[r2SCAN meta-GGA] La3Te2S in P-3m1, (11-20) surface, 8.6 Å film: work function = 2.6 eV
[DFT (PBEsol)] Cs2LiIrBr6 in P-3m1, trigonal: calculated widest gap near the Fermi level = 1.616 eV, calculated gap between filled and empty levels = 1.616 eV
[r2SCAN meta-GGA] BaSrPBr in R3m, rhombohedral, neutral phosphorus vacancy, 28-atom cell (remark: doubtful): net spin moment of the cell = 0.059 μB, largest spin moment on one atom = 0.001 μB
[TASK] SnHfSe3 in P2_1/m, monoclinic, two-dimensional crystal, 1 layer: ionization energy = 5.1 eV
[MACE-MPA-0 (machine-learned potential)] Ni2AuCu(100) surface in I-4m2, tetragonal, 7.3 Å film: surface energy = 1.6 J/m2
[DFT (PBEsol)] Ba5Ta4O15 in P-3m1, trigonal, niobium-on-barium substitution (site 1 of 3), 1 in 5: lattice constant a = 5.705 Å, lattice constant c = 11.94 Å, mean distance from the doped site to its 12 nearest neighbours = 2.725 Å, change in volume per atom = -0.995 %
[vdW-DF] titanium disilicide (TiSi2) in P3_212, trigonal, silver-on-silicon substitution, 1 in 18: density of states within about 0.4 eV of the Fermi level = 0.534 states/eV per atom
[HISS] MoNi2Cu in P4/mmm: density of states within about 0.4 eV of the Fermi level = 0.416 states/eV per atom
[r2SCAN meta-GGA] Sr12Ag2MgIn in Cmmm: density = 3.317 g/cm³, mean distance to the nearest neighbour = 3.610 Å, lattice constant a = 8.164 Å, lattice constant b = 21.06 Å, lattice constant c = 8.189 Å, mean distance from In to its 8 nearest neighbours = 3.439 Å
[TM] NaBH3(110) surface in P-1, triclinic, 11.2 Å film (remark: doubtful): electron affinity = 3.5 eV
[MACE-MPA-0 (machine-learned potential)] ordered InP0.4As0.4Sb0.2 in Cm, monoclinic, tin-on-indium substitution (next to 2 As and 2 P), 1 in 15: substitution energy = 0.8 eV
[MS0] β-tellurium trioxide(10-10) surface, 7.2 Å film (remark: doubtful: it includes the strain energy of another functional's geometry): surface energy = 1.4 J/m2
[evGW@r2SCAN] Ba4PtO6 in R-3c: calculated widest gap near the Fermi level = 3.337 eV, calculated gap between filled and empty levels = 3.337 eV
[HSE06 hybrid DFT] Al3As2Sb in Pm, monoclinic: lattice constant a = 7.166 Å, lattice constant b = 4.130 Å, lattice constant c = 10.12 Å
[r2SCAN+rVV10] ordered GaAs0.8Sb0.2 in I-4, tetragonal, zinc-on-gallium substitution (next to 4 As), 1 in 20 (remark: doubtful: it includes the strain energy of another functional's geometry): substitution energy = 0.6 eV
[r2SCAN meta-GGA] MoAs in P3m1, Si substituting for As, 1 in 18: density of states within about 0.4 eV of the Fermi level = 0.458 states/eV per atom
[r2SCAN meta-GGA] YIrO4 in P2_1/c, monoclinic, nitrogen-on-oxygen substitution (site 1 of 4), 1 in 32: lattice constant a = 7.552 Å, lattice constant b = 5.326 Å, lattice constant c = 7.336 Å, mean distance from the doped site to its 3 nearest neighbours = 2.206 Å, change in volume per atom = 0.452 %
[r2SCAN meta-GGA] Y2S2Se in Immm, (100) surface, 12.0 Å film: electron affinity = 3.1 eV
[r2SCAN meta-GGA] HfTe, (11-20) film, about 7 Å thick, with Se for the outermost Te: ionization energy = 3.6 eV
[HSE06 hybrid DFT] MnNi4Ge(100) surface in C2/m, monoclinic, 7.5 Å film: density of states within about 0.2 eV of the Fermi level = 0.206 states/eV per atom, spin polarisation near the Fermi level = -13.04 %, largest spin moment on one atom = 3.909 μB
[rMS-RPBEl] ordered Hf1.5Zr1.5CN2 in P3m1, trigonal: density of states within about 0.4 eV of the Fermi level = 0.259 states/eV per atom
[DFT (PBEsol)] AlB3P4 in R3m, rhombohedral: density of states within about 0.4 eV of the Fermi level = 0.131 states/eV per atom
[DFT (PBEsol)] Cd2HgZn3Te6 in Pm, monoclinic, neutral tellurium vacancy (site 6 of 6), 24-atom cell, from the pure elements: defect formation energy = 1.9 eV
[r2SCAN+D3(BJ)] AgAuCuSn(11-20) surface in P3m1, trigonal, 6.3 Å film: work function = 4.4 eV
[r2SCAN meta-GGA] Sc2MnAgC in P4/mmm, tetragonal (remark: not the ground state): density of states within about 0.4 eV of the Fermi level = 0.499 states/eV per atom, spin polarisation near the Fermi level = -2.16 %, largest spin moment on one atom = 3.245 μB
[HSE06 hybrid DFT] Mg5TiIr6, (001) surface slab, about 13 Å thick ({110} on the underlying cubic axes), with In for the outermost Mg: work function = 4.2 eV
[r2SCAN meta-GGA] Ti3TaSn2(10-10) surface in P-3m1, trigonal, 16.1 Å film: work function = 4.2 eV
[HSE06 hybrid DFT] WAl12 in Im-3, cubic, titanium-on-aluminum substitution, 2.08% Ti: density of states within about 0.4 eV of the Fermi level = 0.282 states/eV per atom
[DFT (PBEsol)] BaRhIrSn2 in P4/nmm, tetragonal, neutral antisite tin on the rhodium sublattice, 30-atom cell, from the pure elements: defect formation energy = 0.8 eV
[PBEsol+DMFT] Zr5NiSb3 in P6_3/mcm, hexagonal: largest lasting moment of a d shell in the paramagnet = 0.084 μB, largest instantaneous moment of a d shell = 1.065 μB
[r2SCAN meta-GGA] V2WFe(110) surface in Fm-3m, cubic, 10.4 Å film (remark: doubtful: the reference from which the result counts may be unsound): surface energy = 2.5 J/m2
[DFT (PBEsol)] LaSc2NO2 in P-3m1, trigonal, neutral lanthanum vacancy, 54-atom cell, from the pure elements: defect formation energy = 1.2 eV